Calculated properties

1. Na2CeCuF8 (space group P-1): r2SCAN meta-GGA electron effective mass m* 17.00 m_0